Relaxed structures from a DFT study of interstitial O near the interface of amorphous Al2O3 on amorphous InGa3Zn2O8

They can include metastable forms and reference structures, such as a clean host or a free molecule. Learned potentials proposed many of the starting structures, and made any amorphous part.

A periodic cell (Al52Ga30In10O159Zn20, charge -2), relaxed in HSE06:
271
Lattice="11 0 0 0 11 0 0 0 25.3497" pbc="T T T"
In 2.521 3.838 0.256
O 7.866 9.335 0.293
Ga 8.398 4.082 0.377
O 0.401 9.954 0.376
Zn 7.295 0.211 0.496
Zn 3.699 0.721 0.701
O 5.721 7.165 0.819
Ga 5.552 5.19 0.897
O 3.698 5.417 1.044
Ga 3.431 7.271 0.965
Ga 9.633 9.157 0.977
O 5.861 3.153 1.17
O 8.984 5.628 1.207
O 1.566 7.749 1.218
In 0.03 6.257 1.304
Zn 10.954 2.979 1.556
O 3.072 2.342 1.661
O 9.008 2.945 1.694
O 0.444 1.099 1.807
O 3.364 10.186 1.801
Zn 1.544 9.676 1.952
O 6.309 0.343 2.191
O 9.07 10.544 2.204
O 0.678 4.551 2.412
O 9.941 7.853 2.396
Ga 6.119 2.096 2.604
O 3.955 7.798 2.697
O 6.008 5.442 2.752
Zn 8.401 6.457 2.876
Ga 10.374 0.435 3.135
Ga 5.654 7.248 3.141
O 7.289 7.993 3.168
Ga 2.855 2.053 3.422
Zn 8.742 3.664 3.399
In 7.359 10.011 3.431
Ga 3.938 9.975 3.499
O 0.46 9.89 3.636
O 4.704 2.538 3.841
Zn 4.796 4.562 3.892
O 7.307 2.415 3.982
O 1.027 6.783 3.953
Ga 10.798 8.14 4.004
Ga 1.289 4.861 4.098
O 2.94 0.429 4.193
O 10.027 1.82 4.345
Zn 2.904 7.16 4.271
O 8.72 5.248 4.389
O 5.502 9.823 4.418
O 1.795 2.982 4.557
O 3.141 5.213 4.678
O 5.145 7.214 5.041
O 3.032 8.959 4.982
O 8.608 10.65 5.003
Zn 1.685 10.378 5.145
Ga 8.332 1.486 5.252
Ga 5.507 2.44 5.545
O 5.914 4.245 5.625
O 10.079 8.021 5.657
O 0.553 4.701 5.837
Zn 10.701 2.935 5.884
Ga 4.697 8.836 5.92
O 6.673 1.182 6.187
In 7.791 4.974 6.263
Zn 4.807 5.883 6.342
O 8.771 2.848 6.522
In 2.47 3.836 6.488
Zn 10.76 6.324 6.604
O 4.061 2.412 6.72
In 9.095 9.529 6.709
O 0.64 10.285 6.709
O 4.557 10.421 6.975
O 7.077 9.139 7.231
Ga 6.318 10.796 7.384
O 0.96 2.483 7.451
O 9.204 5.716 7.492
O 1.355 7.038 7.494
O 6.301 6.019 7.601
O 3.666 5.062 7.695
O 4.24 8.018 7.713
Zn 1.48 0.622 7.763
Ga 0.879 8.735 7.771
O 8.835 0.227 8.086
Ga 4.428 1.879 8.43
O 10.128 8.8 8.426
In 8.005 2.193 8.471
Ga 3.864 9.736 8.619
O 6.098 1.122 8.72
Zn 2.91 6.681 8.679
In 6.164 7.785 8.77
O 3.131 0.689 8.852
Ga 5.395 4.803 8.862
O 2.064 9.432 8.948
O 7.085 3.981 8.972
Ga 0.345 2.74 9.217
Zn 8.767 5.127 9.259
O 9.619 3.205 9.518
O 4.457 3.263 9.627
O 5.462 9.646 9.62
O 0.245 0.86 9.678
O 1.593 3.936 9.834
Ga 9.563 10.965 9.797
O 4.823 6.266 9.889
O 7.803 7.216 9.902
Ga 9.508 7.868 9.868
Zn 1.931 0.003 10.34
O 10.151 6.235 10.311
O 8.175 1.022 10.545
Zn 6.248 0.208 10.563
O 2.236 6.863 10.702
Ga 3.06 3.299 10.815
O 9.753 9.458 10.914
In 0.757 5.371 11.209
O 2.977 9.778 11.357
O 2.396 1.711 11.489
In 9.114 2.63 11.656
Zn 7.699 6.323 11.718
Ga 4.256 6.384 11.672
Ga 2.162 8.291 11.943
O 5.236 1.025 12.002
O 10.943 3.546 12.044
O 3.485 4.64 12.011
O 8.144 4.483 12.079
O 5.93 6.955 12.289
Zn 3.623 0.133 12.57
O 10.213 1.063 12.732
Ga 0.994 1.501 12.741
O 8.359 7.888 12.846
Ga 9.766 9.071 12.752
O 0.546 8.293 12.941
O 3.42 7.445 13.02
Ga 6.127 1.886 13.318
O 0.625 5.614 13.277
O 1.858 0 13.467
O 7.961 2.101 13.534
Ga 6.6 8.239 13.475
O 5.954 3.695 13.559
O 6.459 10.038 13.718
Al 7.769 4.132 13.781
Zn 4.103 4.193 13.753
Al 0.085 4.045 13.865
O 1.244 2.712 14.017
Al 0.637 7.031 14.248
O 9.633 10.058 14.288
Ga 9.354 0.991 14.499
O 9.434 3.974 14.55
O 7.455 5.644 14.725
Al 3.694 7.48 14.854
O 5.431 1.351 14.98
O 4.165 5.694 15.046
O 5.695 7.625 15.033
O 3.264 9.302 15.057
Al 1.867 10.428 15.115
O 10.193 7.297 15.167
O 2.021 6.797 15.257
Al 6.396 10.852 15.251
O 3.215 3.406 15.424
Al 5.881 5.749 15.631
Al 9.853 8.99 15.703
O 8.002 0.387 15.83
Al 1.355 2.496 15.793
O 0.783 4.294 15.75
Al 2.464 5.104 15.817
Al 8.658 6.492 15.806
O 10.401 1.931 15.859
O 2.102 0.903 16.009
O 0.526 9.623 16.035
Al 4.675 2.627 16.062
O 8.23 8.293 16.058
O 5.758 4.04 16.339
Al 9.683 3.61 16.39
O 5.659 9.821 16.456
Al 6.544 8.252 16.694
Al 3.991 9.374 16.682
O 9.239 5.276 16.898
O 3.999 7.655 16.946
O 8.032 2.863 17.054
O 6.71 6.468 17.07
Al 8.039 1.162 17.433
O 4.262 1.655 17.42
O 2.546 5.288 17.558
O 2.812 10.138 17.617
O 1.555 2.574 17.716
Al 2.624 0.962 17.849
Al 6.77 3.881 17.792
Al 1.044 9.593 17.792
Al 2.861 6.956 18.106
O 6.582 0.619 18.242
O 10.367 3.485 18.177
O 1.403 7.925 18.219
O 10.287 9.152 18.342
Al 1.243 4.319 18.392
O 6.858 8.567 18.424
O 9.407 0.817 18.493
Al 10.96 1.826 18.543
O 0.923 0.232 18.578
Al 9.495 5.119 18.815
O 0.23 5.72 18.813
Al 7.29 6.8 18.839
O 5.468 3.44 18.936
Al 5.095 1.671 19.038
O 7.62 4.887 18.95
O 9.047 6.916 19.025
Al 10.786 7.468 19.04
Al 6.433 10.125 19.296
Al 9.502 10.294 19.445
O 3.36 0.983 19.591
O 3.537 6.786 19.703
O 4.842 9.41 19.74
O 2.061 4.161 20.031
O 5.996 6.382 19.991
O 0.548 1.934 20.244
O 7.956 10.113 20.246
Al 6.175 4.566 20.383
Al 1.062 0.177 20.482
O 5.675 0.732 20.505
O 7.171 2.978 20.565
O 9.747 4.718 20.646
Al 5.017 7.798 20.609
O 2.187 9.763 20.616
Al 3.86 10.585 20.63
Al 3.073 5.457 20.75
O 0.177 7.546 20.77
O 10.482 10.435 20.862
Al 1.451 3.014 21.254
Al 8.496 3.764 21.44
O 4.496 4.523 21.358
Al 0.1 5.776 21.456
Al 1.801 8.141 21.547
Al 6.866 1.573 21.653
O 6.381 8.375 21.654
O 1.891 6.237 21.793
O 3.689 8.101 21.883
Al 7.65 9.49 21.9
O 7.282 4.965 21.991
O 8.631 2.13 22.215
O 1.112 0.47 22.28
O 2.84 2.434 22.254
O 0.578 4.037 22.333
O 3.989 10.906 22.463
Al 4.321 3.33 22.645
Al 10.717 10.274 22.663
O 6.967 10.972 22.666
O 9.19 9.101 22.762
O 5.813 2.418 22.861
Al 2.594 0.832 23.043
O 10.241 6.063 23.032
O 0.918 8.892 23.079
Al 6.744 5.777 23.41
Al 4.327 7.857 23.472
Al 5.425 10.727 23.498
O 5.151 6.361 23.586
Al 9.441 7.519 23.586
Al 9.085 1.927 23.866
Al 10.972 4.527 23.876
O 7.763 7.105 24.037
O 10.22 0.567 24.073
O 9.463 3.666 24.248
O 5.474 9.087 24.173
O 4.204 3.436 24.402
O 2.989 8.008 24.635
O 2.284 0.55 24.712
Al 5.891 2.554 24.734
O 6.787 4.607 24.843
Al 1.171 8.459 24.818
O 5.295 0.787 24.918
O 7.654 1.87 24.9
O 0.757 2.688 25.099
O 1.014 5.289 25.056
O 10.372 7.824 25.066
Al 6.701 8.133 25.064
Al 0.616 0.828 25.312

A periodic cell (Al52Ga30In10O159Zn20, charge +1, net moment 1 μB), relaxed in HSE06:
271
Lattice="11 0 0 0 11 0 0 0 25.3497" pbc="T T T"
O 7.896 9.392 0.229
Ga 8.398 4.038 0.337
O 0.335 9.935 0.301
In 2.576 3.91 0.418
Zn 7.565 0.318 0.675
Zn 3.626 0.693 0.71
O 5.604 7.231 0.671
Ga 9.623 9.119 0.948
Ga 5.557 5.255 0.966
Ga 3.49 7.364 1.012
O 3.713 5.487 1.133
O 5.809 3.188 1.195
O 9.033 5.565 1.171
O 1.57 7.758 1.209
In 0.065 6.235 1.297
O 9.029 2.903 1.628
O 3.012 2.314 1.682
Zn 10.977 2.917 1.694
O 3.327 10.111 1.743
O 0.388 1.035 1.772
Zn 1.477 9.716 1.929
O 9.019 10.576 2.137
O 6.306 0.359 2.176
O 0.817 4.504 2.344
O 9.916 7.841 2.345
Ga 6.068 2.1 2.615
O 6.019 5.536 2.782
Zn 8.365 6.442 2.816
O 3.981 7.827 2.774
O 7.278 8.022 3.066
Ga 10.313 0.411 3.157
Zn 8.737 3.643 3.356
Ga 5.657 7.306 3.356
Ga 2.857 2.033 3.465
Ga 3.892 9.884 3.461
In 7.316 10.027 3.455
O 0.405 9.875 3.612
O 7.301 2.433 3.938
O 4.679 2.551 3.856
Zn 4.803 4.586 3.904
O 0.966 6.747 3.868
Ga 10.746 8.117 3.981
O 2.904 0.365 4.127
Ga 1.303 4.834 4.093
O 10.008 1.875 4.287
O 8.704 5.246 4.327
Zn 2.819 7.153 4.29
O 5.46 9.757 4.39
O 1.794 2.972 4.579
O 3.135 5.238 4.667
O 8.652 10.682 4.939
O 2.99 8.926 5.009
Zn 1.651 10.361 5.137
Ga 8.306 1.512 5.227
O 5.196 7.222 5.166
Ga 5.478 2.45 5.571
O 5.904 4.253 5.616
O 10.033 8.02 5.631
O 0.535 4.707 5.816
Zn 10.677 2.94 5.897
Ga 4.644 8.847 5.969
O 6.644 1.154 6.124
In 7.786 4.996 6.221
Zn 4.784 5.855 6.403
O 8.741 2.86 6.5
In 2.432 3.844 6.535
Zn 10.744 6.334 6.594
O 4.041 2.43 6.737
In 9.093 9.557 6.692
O 0.601 10.298 6.694
O 4.53 10.439 6.984
O 7.072 9.16 7.21
O 0.938 2.476 7.45
Ga 6.3 10.808 7.384
O 9.184 5.721 7.469
O 1.329 7.066 7.466
O 6.295 5.998 7.642
O 3.618 5.075 7.728
Zn 1.478 0.607 7.78
O 4.215 8.038 7.758
Ga 0.858 8.756 7.774
O 8.835 0.246 8.067
Ga 4.426 1.9 8.447
O 10.105 8.837 8.439
In 8.009 2.204 8.466
O 6.106 1.15 8.7
Zn 2.875 6.7 8.684
Ga 3.848 9.77 8.651
In 6.157 7.805 8.768
O 3.129 0.723 8.888
Ga 5.423 4.816 8.927
O 2.034 9.497 8.929
O 7.098 3.978 9.054
Ga 0.342 2.734 9.224
Zn 8.759 5.115 9.232
O 9.614 3.198 9.508
O 4.47 3.283 9.645
O 5.463 9.679 9.615
O 0.239 0.864 9.69
O 1.594 3.944 9.819
Ga 9.573 10.936 9.768
O 4.83 6.285 9.933
O 7.771 7.278 9.938
Ga 9.485 7.884 9.87
O 10.07 6.226 10.332
Zn 1.911 0.036 10.369
O 8.187 0.987 10.55
Zn 6.263 0.216 10.563
O 2.125 6.908 10.63
Ga 3.061 3.33 10.813
O 9.772 9.456 10.937
In 0.741 5.405 11.146
O 2.962 9.796 11.358
O 2.41 1.758 11.534
In 9.088 2.586 11.634
Zn 7.79 6.301 11.717
Ga 4.377 6.355 11.726
Ga 2.174 8.278 11.901
O 5.276 1.015 12.039
O 10.937 3.526 11.955
O 3.508 4.657 12.021
O 8.183 4.452 12.134
O 6.022 6.9 12.363
Zn 3.637 0.152 12.55
O 10.251 1.112 12.808
Ga 1.035 1.563 12.806
Ga 9.812 9.063 12.768
O 8.446 7.831 12.916
O 3.45 7.431 12.976
O 0.592 8.296 12.976
O 0.596 5.611 13.255
Ga 6.149 1.868 13.367
O 1.897 0.063 13.497
Ga 6.684 8.222 13.498
O 7.988 2.116 13.593
O 5.953 3.672 13.646
Al 10.99 4.038 13.67
O 6.529 10.015 13.745
Zn 4.08 4.143 13.752
Al 7.778 4.088 13.816
O 1.212 2.847 14.079
Al 0.672 7.014 14.246
O 9.67 10.021 14.327
Ga 9.394 0.955 14.538
O 9.496 4.036 14.603
O 7.457 5.6 14.771
Al 3.699 7.461 14.803
O 4.177 5.681 15.026
O 3.272 9.268 15.043
O 5.494 1.347 15.057
O 5.732 7.594 15.053
Al 1.897 10.432 15.115
O 2.05 6.748 15.255
O 10.271 7.237 15.255
Al 6.451 10.834 15.272
O 3.262 3.398 15.464
Al 5.855 5.763 15.619
Al 8.724 6.453 15.735
Al 1.374 2.488 15.842
Al 9.89 8.958 15.758
O 8.056 0.353 15.865
O 10.467 1.901 15.887
Al 2.53 5.087 15.869
O 2.154 0.905 16.024
O 0.577 9.607 16.042
Al 4.767 2.666 16.111
O 0.834 4.264 16.14
O 8.251 8.204 16.067
Al 9.797 3.564 16.408
O 5.688 9.794 16.447
O 5.809 4.093 16.459
Al 4.019 9.363 16.649
Al 6.545 8.211 16.683
O 8.108 2.846 17.004
O 8.966 5.162 16.951
O 4.068 7.658 16.974
O 6.669 6.389 17.161
Al 8.048 1.167 17.446
O 4.288 1.764 17.502
Al 7.267 4.341 17.455
O 2.683 5.287 17.608
O 2.874 10.148 17.616
O 1.567 2.507 17.795
Al 1.104 9.588 17.784
Al 2.656 0.966 17.864
Al 2.923 6.96 18.106
O 6.6 0.531 18.229
O 10.343 3.466 18.234
Al 1.21 4.334 18.2
O 1.482 7.938 18.253
O 10.312 9.117 18.288
O 6.889 8.567 18.402
O 9.401 0.793 18.53
O 0.938 0.191 18.613
Al 10.969 1.807 18.581
O 0.194 5.745 18.586
Al 9.535 5.106 18.935
Al 7.35 6.878 18.871
Al 5.138 1.449 19.035
Al 10.839 7.45 18.993
O 7.584 4.935 19.099
O 9.085 6.917 19.068
O 5.773 3.108 19.274
Al 6.483 10.086 19.317
Al 9.538 10.243 19.422
O 3.441 0.887 19.609
O 3.593 6.768 19.729
O 4.898 9.37 19.812
O 1.957 4.233 20.02
O 6.147 6.604 20.187
O 0.546 1.891 20.28
O 8.002 9.971 20.265
O 6.654 3.064 20.423
Al 1.06 0.146 20.492
O 5.81 0.615 20.519
Al 6.344 4.845 20.607
Al 4.871 7.78 20.601
O 2.185 9.724 20.62
O 9.87 4.775 20.675
Al 3.049 5.433 20.745
O 0.262 7.5 20.729
Al 3.834 10.505 20.679
O 10.484 10.39 20.871
Al 1.409 3.044 21.219
O 4.536 4.599 21.335
Al 0.16 5.824 21.527
Al 6.789 1.665 21.642
Al 1.803 8.145 21.564
O 6.439 8.415 21.829
O 1.931 6.218 21.875
O 3.693 8.158 21.908
Al 7.775 9.632 21.977
O 8.453 2.385 22.079
Al 9.018 4.253 22.142
O 7.372 4.989 22.111
O 2.809 2.502 22.241
O 1.143 0.423 22.287
O 0.477 3.961 22.387
O 4.006 10.958 22.461
O 7.045 0.081 22.718
Al 4.287 3.416 22.652
Al 10.758 10.243 22.668
O 9.229 9.098 22.812
O 5.751 2.452 22.875
O 9.95 5.99 22.863
Al 2.6 0.886 23.046
O 0.929 8.847 23.069
O 5.107 6.336 23.434
Al 6.71 5.808 23.514
Al 4.299 7.84 23.506
Al 5.44 10.822 23.515
Al 9.4 7.477 23.597
Al 8.908 1.856 23.696
O 10.14 0.6 23.967
O 9.392 3.671 24.025
O 5.54 9.103 23.998
Al 0.172 4.047 24.086
O 7.723 7.14 24.085
O 4.157 3.497 24.418
O 2.214 0.602 24.702
O 3.001 8.047 24.655
Al 5.795 2.565 24.778
Al 1.173 8.428 24.817
O 5.199 0.835 24.919
O 7.61 1.918 24.886
O 6.776 4.649 24.897
O 1.038 5.226 25.021
O 10.4 7.74 25.028
O 0.656 2.667 25.099
Al 6.699 8.223 25.072
Al 0.531 0.8 25.28
